DFT results

NH-covered TiN(111) with one group on every site that the next nitrogen layer would occupy, reaction Ru(tmm)(CO)3 → Ru(tmm)(CO)2* + CO (Ru(tmm)(CO)3 = tricarbonyl(trimethylenemethane)ruthenium), lateral cell area 0.93 nm², under 10 Pa of gas
functional: transition-state theory on r2SCAN+rVV10
remark: this method missed its lab check on sticking probabilities
Arrhenius activation energy at 250 °C, relative to the adsorbed state: 1.68 eV
log10(ν / s⁻¹) of the reaction out of the adsorbed state at 250 °C: 14.2
base-10 logarithm of the unimolecular rate constant from the adsorbed state in s⁻¹ at 250 °C: -1.9
log10 of the fraction of impinging molecules that react at 250 °C: -15.0

bare Ru(0001) slab, reaction [C5H14NSi]* + HfCp(NMe2)3 → NMe2* + [C5H14NSi]Hf(C5H5)(NMe2)2* (HfCp(NMe2)3 = (cyclopentadienyl)tris(dimethylamido)hafnium) at a full inhibitor layer of (dimethylamino)trimethylsilane (bound by SiMe3(NMe2) → SiC5H14N* + ½ H2; 1.9 per nm²), A = 1.57 nm² per cell
functional: optB88-vdW//r2SCAN+rVV10
remark: not checked against measurements; from a constrained structure, not a true saddle
surface reaction barrier starting from the adsorbed state: 3.18 eV

α-cristobalite SiO2(101) with 4.9 Si-H per nm², tetrakis(ethylmethylamido)hafnium adsorbed, 1.63 nm² cell
functional: optB88-vdW//r2SCAN+rVV10
remark: not checked against measurements
molecular ΔE_ads (negative for binding): -0.96 eV

amorphous HfO2 with 6.7 OH per nm², reaction [C5H7O2]* + Hf(MeCp)2Me2 → Me* + [C5H7O2]Hf(MeCp)2Me* (Hf(MeCp)2Me2 = dimethylbis(methylcyclopentadienyl)hafnium) at a full inhibitor layer of acetylacetone (enol) (bound by Hacac + OH* → C5H7O2* + H2O; 3.3 per nm²), less one molecule per cell,, 1.19 nm² cell
functional: r2SCAN+rVV10
remark: not checked against measurements; an unconfirmed saddle; one patch of a glass that a learned potential made
transition-state energy relative to the separated reactants: 1.41 eV
surface reaction barrier starting from the adsorbed state: 2.10 eV